compound  symmetry  theory  enthalpy of formation [eV/atom]  measured
Sr2P4O12·6H2O  P-1  r2SCAN meta-GGA  -1.89  Sr(H2PO4)2(H2O) (phase not stated): formation enthalpy = -819.4 kcal/mol (298 K)